DFT results

r2SCAN run on ZrNiP (space group P63/mmc) finished: wavelength (dip in reflectance) = 450 nm, reflectance (dip in reflectance) = 39 %
r2SCAN run on trigonal Cu₂GaInO₄ (space group P3̄m1) finished: mean Bader charge (Cu) = 0.58 e, mean Bader charge (In) = 1.95 e, mean Bader charge (Ga) = 1.97 e, mean Bader charge (O) = -1.27 e
r2SCAN run on Y7RuS5 (space group Cmc21) finished: electrons per atom (filled shells, Y 4d) = 2.1, electrons per atom (filled shells, Ru 4d) = 7.5, band centre from the Fermi level (filled shells, Ru 4d) = -1.77 eV, electrons per atom (filled shells, S 3p) = 4.6, band centre from the Fermi level (filled shells, S 3p) = -5.32 eV
r2SCAN run on monoclinic F₄MoO₃Pb₂ (space group Cc) finished: electrons per atom (filled shells, Pb 6s) = 1.9, band centre from the valence band top (filled shells, Pb 6s) = -4.22 eV, electrons per atom (filled shells, Pb 6p) = 0.7, band centre from the valence band top (filled shells, Pb 6p) = -2.84 eV, electrons per atom (filled shells, Mo 4d) = 3.3, band centre from the valence band top (filled shells, Mo 4d) = -3.87 eV
r2SCAN run on orthorhombic Cd₂GeP₄ (space group Pnma) finished: mean Bader basin volume (Cd) = 20.7 Å³, mean Bader basin volume (Ge) = 16.7 Å³, mean Bader basin volume (P) = 23.8 Å³
HSE06 run on Ba2La2NiTe2O12 (space group R-3) finished: calculated least direct gap = 4.64 eV, calculated band gap with spin-orbit coupling = 4.64 eV
r2SCAN+U run on rhombohedral Ce₄NbO₁₀ (space group R3̄m) finished: electrons per atom (filled shells, O 2p) = 4.7, band centre from the Fermi level (filled shells, O 2p) = -4.04 eV
r2SCAN+rVV10 run on monoclinic C₁₆H₁₄OS (space group Pc) finished: electrons per atom (filled shells, C 2p) = 2.9, band centre from the valence band top (filled shells, C 2p) = -4.84 eV, electrons per atom (filled shells, H 1s) = 0.7, band centre from the valence band top (filled shells, H 1s) = -5.78 eV, electrons per atom (filled shells, O 2p) = 4.2, band centre from the valence band top (filled shells, O 2p) = -4.66 eV
r2SCAN run on tetragonal Sc₅TiZn₄ (space group P4/mmm) finished: formation energy = -0.30 eV/atom
r2SCAN run on tetragonal F₇K₃Se (space group P4/mbm) finished: mean Bader basin volume (K) = 19.8 Å³, mean Bader basin volume (Se) = 9.3 Å³, mean Bader basin volume (F) = 15.8 Å³
r2SCAN run on orthorhombic ordered Mg₂.₅Zn₀.₅Au (space group Pbam) finished: resistivity times mean free path along worst axis = 13.8 ×10⁻¹⁶ Ω m²
r2SCAN run on orthorhombic AgPO₃ (silver(I) metaphosphate) (space group Pnma) finished: field gradient Vzz (Ag) = -16.3 ×10²¹ V/m², field gradient's asymmetry (Ag) = 0.39, field gradient Vzz (P) = -8.39 ×10²¹ V/m², field gradient's asymmetry (P) = 0.49
r2SCAN run on tetragonal S₄Y₅Zn (space group I4/m) finished: bulk modulus = 84 GPa
r2SCAN+U run on orthorhombic CoV₂O₆·2H₂O (space group Pnma) finished: electron mass (along a) = 3.6 m_e, electron mass (along b) = 19 m_e, electron mass (along c) = 43 m_e
r2SCAN+rVV10 run on trigonal AgCl₈Ga₂Rb (space group P3̄) finished: field gradient Vzz (Ga) = -0.033 ×10²¹ V/m², field gradient's asymmetry (Ga) = 0.00, quadrupole coupling size (Ga) = 0.138 MHz, highest NQR line (Ga) = 0.069 MHz
r2SCAN+rVV10 run on hexagonal FeNb₃Te₆ (space group P6₃22) finished: formation energy = -0.45 eV/atom